Calculated properties

PtBi2 (P31m), r2SCAN structure
functional: r²SCAN+SOC + Boltzmann transport with a constant relaxation time
remark: the same calculation in r2SCAN missed its lab check on Hall coefficients for a constant mean free path; without dispersion, so weakly bound layers or chains may lie too far apart
low-field ordinary Hall constant at 295 K for a field applied along the a direction (positive if hole-like): -5.51 ×10⁻¹⁰ m³/C
ordinary Hall coefficient R_0 in the low-field limit (T = 295 K, H ∥ c, negative for electrons): 12.1 ×10⁻¹⁰ m³/C
ordinary Hall coefficient R_0 in the weak-field limit at 295 K, averaged over directions (negative for electron-like carriers): 0.348 ×10⁻¹⁰ m³/C

threefold-coordinated Ga atom with one dangling bond and three N neighbours, near the interface between SiO2 and the polar faces of GaN, 0.7 Å into the GaN from interface 1, the Ga face, (0001), of GaN against SiO2, total charge 0, reaction: among the atoms of Ga• + HF, a step that breaks N-Ga, Ga-F and O-H and forms Ga-H, Ga-F and Ga-O
functional: r2SCAN
remark: one path at one site in one model; not checked against measurements
initial-state energy, E_IS, with the lone neutral dangling bond and HF in the gas phase as the energy zero: -1.34 eV
final-state energy on the reaction path, measured from the unreacted neutral dangling bond and isolated HF: -0.15 eV
ΔE_rxn (separated reactants → separated products): 0.60 eV